BaPd₂H₄ in I4/mmm, #139 was studied in DFT (r2SCAN), where its volume equals 16 Å³ per atom.

Yb₃Rh₃Ga₈ in Immm, #71 was studied in the free ion's multiplets, where its free f ion's effective moment at 300 K equals 4.5 μB.

Ho3ScAs4 in Pm-3m was studied in DFT (r2SCAN), where its density equals 7.48 g/cm³, its energy above competing phases equals 25 meV/atom and its states at Fermi level equals 0.09 per eV per atom.

Within a calculation of effective masses (r²SCAN on HSE06+D3's structure, without spin-orbit coupling), YCuTe2 in P2/m is found to have a mean hole mass of 0.39 mₑ, a density-of-states mass of the electrons of 0.27 mₑ, an electron mass in the lightest direction of 0.18 mₑ, an electron mass in the heaviest direction of 0.42 mₑ, an electrons' distance to the next band at their edge of 0.69 eV and a density-of-states mass of the holes of 0.64 mₑ.